diamond cubic elemental silicon (space group Fd-3m, No. 227), complex of a N substitutional and an Au substitutional, charge +1, spin 1/2, about C1 symmetry, nucleus: Au with 3 Si at 2.42 to 2.44 Å, part of the defect, 2.42 Å from the atom with the most spin by DD-PBE0 on HSE06 geometries → spin density integrated over the atom's Voronoi cell 0.172 electrons